Computed values

La3TiAl2O9 (space group No. 123)
functional: SCAN
average DOS within approximately ±0.4 eV of the Fermi level: 0.159 states/eV per atom
spin polarization near the Fermi level: 45.43 %
maximum site-projected spin moment: 0.564 μB

Zr5CrN6 (space group No. 47), same cell size and shape as Zr5TiN6
functional: r2SCAN meta-GGA
average DOS within approximately ±0.4 eV of the Fermi level: 0.302 states/eV per atom
spin polarization near the Fermi level: 9.69 %
maximum site-projected spin moment: 2.968 μB

Ti3WGe3Si5 (space group No. 3)
functional: r2SCAN+rVV10
average DOS within approximately ±0.4 eV of the Fermi level: 0.304 states/eV per atom

Mn3S2Se (space group No. 119), spin-paired calculation
functional: revPBE
average DOS within approximately ±0.4 eV of the Fermi level: 1.229 states/eV per atom
energy relative to the FM-initialized state: 1132 meV per Mn atom

Zr4SiC (space group No. 74), (001)-plane biaxial strain: +1.6%
functional: GGA-PBE
average DOS within approximately ±0.4 eV of the Fermi level: 0.636 states/eV per atom

Ti2W2AlC3 (space group No. 156), uniaxial strain ε = +1% along [0001]
functional: GGA-PBE
average DOS within approximately ±0.4 eV of the Fermi level: 0.300 states/eV per atom
elastic strain energy: 1.079 meV atom⁻¹
uniaxial stress (+ tensile, − compressive): 3.008 GPa

Ti3NiSi4 (space group No. 26), (001)-plane biaxial strain: +1%
functional: rSCAN
average DOS within approximately ±0.4 eV of the Fermi level: 0.513 states/eV per atom
elastic strain energy: 1.972 meV atom⁻¹
mean in-plane stress (negative in compression): 2.300 GPa

ZrTi7N8 (space group No. 10), uniaxial strain ε = +2.4% along [001]
functional: GGA-PBEsol
average DOS within approximately ±0.4 eV of the Fermi level: 0.401 states/eV per atom
elastic strain energy: 7.002 meV atom⁻¹
uniaxial stress (+ tensile, − compressive): 9.935 GPa

chromium diselenide (CrSe2) (space group No. 205)
functional: GGA-PBE
average DOS within approximately ±0.4 eV of the Fermi level: 0.344 states/eV per atom
spin polarization near the Fermi level: 3.01 %
maximum site-projected spin moment: 2.930 μB

Au2O3F (space group No. 166)
functional: WC
remark: doubtful
average DOS within approximately ±0.4 eV of the Fermi level: 0.944 states/eV per atom

Ta2W2S5Se3 (space group Cm), +3% biaxial strain in the (100) plane
functional: optB88-vdW
average DOS within approximately ±0.4 eV of the Fermi level: 0.395 states/eV per atom
elastic strain energy: 26.33 meV atom⁻¹
mean in-plane stress (negative in compression): 6.617 GPa

GeInGa3Te7 (space group No. 156)
functional: rVV10
average DOS within approximately ±0.4 eV of the Fermi level: 0.491 states/eV per atom

PtNi4CuAl6 (space group No. 6), +1.5% axial strain along [010] at fixed cross-section
functional: AM05
average DOS within approximately ±0.4 eV of the Fermi level: 0.334 states/eV per atom

Li2TaNbN2Cl2 (space group No. 187)
functional: PBE+D3(BJ)
average DOS within approximately ±0.4 eV of the Fermi level: 0.425 states/eV per atom

Ti3W3C2N4 (space group No. 156)
functional: DFT-LDA
remark: doubtful
average DOS within approximately ±0.4 eV of the Fermi level: 0.414 states/eV per atom

Mn3PO7 (space group R3m)
functional: r2SCAN meta-GGA
average DOS within approximately ±0.4 eV of the Fermi level: 0.292 states/eV per atom
spin polarization near the Fermi level: 100 %
maximum site-projected spin moment: 3.259 μB

Ge5S3Se7 (space group No. 156)
functional: rev-vdW-DF2
average DOS within approximately ±0.4 eV of the Fermi level: 0.335 states/eV per atom

Mg5Co9P7 (space group P-6), -1% uniaxial strain along [0001]
functional: DFT-LDA
average DOS within approximately ±0.4 eV of the Fermi level: 0.628 states/eV per atom

Ta3Al3C5 (space group P63/mmc), +0.5% uniaxial strain along [1-100]
functional: GGA-PBEsol
average DOS within approximately ±0.4 eV of the Fermi level: 0.260 states/eV per atom
elastic strain energy: 0.211 meV atom⁻¹
uniaxial stress (+ tensile, − compressive): 1.819 GPa

MoPtS4 (space group No. 164), uniaxial strain ε = -2% along [0001]
functional: PBE+D3(BJ)
average DOS within approximately ±0.4 eV of the Fermi level: 0.360 states/eV per atom
elastic strain energy: 1.529 meV atom⁻¹
uniaxial stress (+ tensile, − compressive): -1.287 GPa

Sb3Al3PAs5 (space group No. 156)
functional: DFT-LDA
average DOS within approximately ±0.4 eV of the Fermi level: 0.191 states/eV per atom

SrInGe (space group No. 62), same cell size and shape as SrInSn
functional: PBE+D3(BJ)
average DOS within approximately ±0.4 eV of the Fermi level: 0.388 states/eV per atom

NbWMo2S8 (space group No. 8), uniaxial strain ε = +2.4% along [010]
functional: DFT-LDA
remark: doubtful: the average over energy may be far from the value at the Fermi level itself, and can even change the other way
average DOS within approximately ±0.4 eV of the Fermi level: 0.230 states/eV per atom

HgGeMgO3 (space group Pmm2), at 12 GPa
functional: GGA-PBE
remark: doubtful
average DOS within approximately ±0.4 eV of the Fermi level: 0.063 states/eV per atom